Calculations on Ga2STe2 (#44) (-0.75% biaxial strain in the (100) plane) with DFT-r2SCAN yield an energy relative to the unstrained cell of 0.968 meV/atom and a mean in-plane stress, positive in tension of -0.575 GPa.
Calculations on CuFe2Ni3 (#123) (+1.5% biaxial strain in the (110) plane) with EAM (force field) yield an energy relative to the unstrained cell of 1.626 meV/atom and a mean in-plane stress, positive in tension of 1.379 GPa.
Calculations on Bi4Se3Te3 (#160) (+0.8% uniaxial strain along [11-20]) with rev-vdW-DF2 yield an energy relative to the unstrained cell of 0.328 meV/atom and a uniaxial stress, positive in tension of 0.420 GPa.
Calculations on Br6CsPb2Rb (#123) (+2.4% shear strain between [110] and [001]) with DFT-r2SCAN yield an energy relative to the unstrained cell of 0.321 meV/atom and a shear stress of 0.103 GPa.
Calculations on AlAsInP (#156) (+3% uniaxial strain along [1-100], other dimensions held) with GFN1-xTB (tight binding) yield an energy relative to the unstrained cell of 5.901 meV/atom and a uniaxial stress, positive in tension of 2.620 GPa.
With MACE-MPA-0 (machine-learned potential), we obtain for AlAu2BaGa (#25) (+2.4% shear strain between [010] and [001]) an energy relative to the unstrained cell of 1.178 meV/atom and a shear stress of 0.669 GPa.
With PET-OMat-S (machine-learned potential), we obtain for B2 InPd (+2.4% biaxial strain in the (110) plane) an energy relative to the unstrained cell of 8.806 meV/atom and a mean in-plane stress, positive in tension of 3.052 GPa.
With DFT-r2SCAN, we obtain for ilmenite-type O3SiZn (-1% biaxial strain in the (10-10) plane) an energy relative to the unstrained cell of 2.386 meV/atom and a mean in-plane stress, positive in tension of -4.166 GPa.
With DFT-r2SCAN, we obtain for Al3As5In4Sb2 (#160) (-0.8% biaxial strain in the (10-10) plane) an energy relative to the unstrained cell of 1.211 meV/atom and a mean in-plane stress, positive in tension of -0.901 GPa.
With DFT-r2SCAN, we obtain for Co2TiZr (#225) (-2.4% biaxial strain in the (111) plane, other dimensions held) (remark: doubtful) an energy relative to the unstrained cell of 19.31 meV/atom.
Calculations on MoN4Na2Si (#82) (+4.5% biaxial strain in the (001) plane, other dimensions held) with PET-OMAD-S+D3(BJ) (machine-learned potential) yield an energy relative to the unstrained cell of 29.64 meV/atom and a mean in-plane stress, positive in tension of 7.156 GPa.
With MACE-MPA-0 (machine-learned potential), we obtain for Se5Sn7Te2 (#166) (+3.38% shear strain between [0001] and [1-100]) an energy relative to the unstrained cell of 3.411 meV/atom and a shear stress of 1.102 GPa.
With PET-OMAD-S+D3(BJ) (machine-learned potential), we obtain for Al2B3In3P8 (#16) (-1% biaxial strain in the (010) plane) an energy relative to the unstrained cell of 1.614 meV/atom and a mean in-plane stress, positive in tension of -1.506 GPa.
With MACE-MPA-0 (machine-learned potential), we obtain for Cs2MoBr5I (I4mm) (-1.5% biaxial strain in the (001) plane) an energy relative to the unstrained cell of 0.934 meV/atom and a mean in-plane stress, positive in tension of -0.271 GPa.
With PET-MAD-S 1.6+D3(BJ) (machine-learned potential), we obtain for C5N4 (R3c) (+6.75% shear strain between [1-100] and [11-20]) an energy relative to the unstrained cell of 1.762 meV/atom and a shear stress of 0.524 GPa.
Calculations on FNbO3Tl2 (#107) (-1% uniaxial strain along [100]) with DFT-PBEsol yield an energy relative to the unstrained cell of 0.846 meV/atom and a uniaxial stress, positive in tension of -1.468 GPa.
With MACE-MPA-0 (machine-learned potential), we obtain for Se3SrZr (#62) (-1% uniaxial strain along [001]) an energy relative to the unstrained cell of 0.527 meV/atom and a uniaxial stress, positive in tension of -0.632 GPa.
Calculations on BrCl2Cs (#194) (+3% biaxial strain in the (0001) plane) with DFT-PBEsol yield an energy relative to the unstrained cell of 2.366 meV/atom and a mean in-plane stress, positive in tension of 0.290 GPa.
With DFT-PBEsol, we obtain for GaBPAs (R3m) (+2.4% biaxial strain in the (0001) plane, other dimensions held) an energy relative to the unstrained cell of 13.58 meV/atom and a mean in-plane stress, positive in tension of 5.413 GPa.
Calculations on CrB-type BW (-1.6% uniaxial strain along [010]) with PET-OMat-S (machine-learned potential) yield an energy relative to the unstrained cell of 3.315 meV/atom and a uniaxial stress, positive in tension of -6.250 GPa.
Calculations on As2BaMn2 (#139) (+1% biaxial strain in the (100) plane) with MACE-MPA-0 (machine-learned potential) yield an energy relative to the unstrained cell of 1.588 meV/atom and a mean in-plane stress, positive in tension of 1.205 GPa.
With PET-MAD-S 1.6 (machine-learned potential), we obtain for Sn (#63) (-1.5% biaxial strain in the (001) plane) an energy relative to the unstrained cell of 4.042 meV/atom and a mean in-plane stress, positive in tension of -1.101 GPa.
With MACE-MPA-0 (machine-learned potential), we obtain for CaF6Ni (#148) (+2.4% biaxial strain in the (11-20) plane) an energy relative to the unstrained cell of 2.211 meV/atom and a mean in-plane stress, positive in tension of 1.032 GPa.
With MACE-MPA-0 (machine-learned potential), we obtain for CrSi (P21/c) (-2% uniaxial strain along [100]) an energy relative to the unstrained cell of 3.208 meV/atom and a uniaxial stress, positive in tension of -4.118 GPa.
Calculations on CFe2LaSi2Y (#8) (-2.4% uniaxial strain along [010]) with SevenNet-0 (machine-learned potential) yield an energy relative to the unstrained cell of 3.155 meV/atom and a uniaxial stress, positive in tension of -2.454 GPa.
With DFT-PBEsol, we obtain for KPb2Rb3Zn2 (#6) (-2.25% biaxial strain in the (001) plane) an energy relative to the unstrained cell of 1.595 meV/atom and a mean in-plane stress, positive in tension of -0.274 GPa.
With DFT-r2SCAN, we obtain for AlO4P (#181) (+2% biaxial strain in the (0001) plane, other dimensions held) an energy relative to the unstrained cell of 8.249 meV/atom and a mean in-plane stress, positive in tension of 4.995 GPa.
With DFT-r2SCAN, we obtain for Bi2Cs3Rb3 (#156) (-1.6% biaxial strain in the (0001) plane) an energy relative to the unstrained cell of 2.333 meV/atom and a mean in-plane stress, positive in tension of -0.413 GPa.
Calculations on Bi3S2SbTe4 (#160) (-3.6% biaxial strain in the (0001) plane) with r2SCAN+D3(BJ) yield an energy relative to the unstrained cell of 22.38 meV/atom and a mean in-plane stress, positive in tension of -3.310 GPa.
Calculations on GaPt3Y4 (#25) (+2% biaxial strain in the (001) plane) with PET-OMAD-S (machine-learned potential) yield an energy relative to the unstrained cell of 5.674 meV/atom and a mean in-plane stress, positive in tension of 2.035 GPa.
With MACE-MPA-0 (machine-learned potential), we obtain for Ag4O8SiSnZn2 (#1) (-2.4% biaxial strain in the (100) plane) an energy relative to the unstrained cell of 4.779 meV/atom and a mean in-plane stress, positive in tension of -2.175 GPa.
With PET-OMat-S (machine-learned potential), we obtain for Zn2Ni12CuAg (Cmmm) (-1.5% biaxial strain in the (001) plane) an energy relative to the unstrained cell of 4.734 meV/atom and a mean in-plane stress, positive in tension of -4.393 GPa.